First-principles data

| compound | space group | case | theory | d_min(Ar–In), q = +2 [angstrom] | d_min(Ar–As), q = 0 [angstrom] |
|---|---|---|---|---|---|
| cubic In3AlAs4 | P-43m | Ar_i center, chemically ordered alloy | HSE06 | 2.82 | 2.85 |